[r²SCAN+rVV10] bare Cu(111), reaction [C11H19O2]* + Hf(NMe2)4 → NMe2* + [C11H19O2]Hf(NMe2)3* (Hf(NMe2)4 = tetrakis(dimethylamido)hafnium) at a full inhibitor layer of 2,2,6,6-tetramethyl-3,5-heptanedione (enol) (bound by Hthd → C11H19O2* + ½ H2; 1.3 per nm²), 1.48 nm² cell (remark: an unconfirmed saddle): qB(reacting Cu, TS) from Bader charge analysis = 0.23 e, qB(reacting O, TS) from Bader charge analysis = -1.26 e, qB(reacting Hf, TS) from Bader charge analysis = 2.54 e, qB(reacting N, TS) from Bader charge analysis = -1.08 e